First-principles data

r2SCAN+rVV10 gives a free-standing (010) film of 6 cation layers cut from polar orthorhombic (Pca21) ZrO2 (polar axis c, with 1 HCl taken up on each face per 27 Å² cell) (remark: not checked against measurements) a mean cation Bader charge in cation layer 1 (counted from the surface, mean of both faces) of 2.63 e, a mean cation Bader charge in cation layer 2 (counted from the surface, mean of both faces) of 2.68 e and a mean cation Bader charge in cation layer 3 (counted from the surface, mean of both faces) of 2.68 e.
r2SCAN+rVV10 gives a vacuum-separated HfO2 (100) slab containing 8 cation planes and constructed from the non-centrosymmetric orthorhombic structure (space group Pca2_1) (polar axis c, with 2 H2O taken up on each face per 25 Å² cell) (remark: not checked against measurements) a mean cation Bader charge in cation layer 1 (counted from the surface, mean of both faces) of 2.65 e, a mean cation Bader charge in cation layer 2 (counted from the surface, mean of both faces) of 2.66 e, a mean cation Bader charge in cation layer 3 (counted from the surface, mean of both faces) of 2.66 e and a mean cation Bader charge in cation layer 4 (counted from the surface, mean of both faces) of 2.66 e.
r2SCAN+rVV10 gives a free-standing Hf0.5Zr0.5O2 slab (parent phase: monoclinic P21/c, orientation: (011), cation layers: 8) (Hf and Zr in alternate planes, 1×2 cell, bare) (remark: not checked against measurements) a mean cation Bader charge in cation layer 1 (counted from the surface, mean of both faces) of 2.59 e, a mean cation Bader charge in cation layer 2 (counted from the surface, mean of both faces) of 2.65 e, a mean cation Bader charge in cation layer 3 (counted from the surface, mean of both faces) of 2.66 e and a mean cation Bader charge in cation layer 4 (counted from the surface, mean of both faces) of 2.66 e.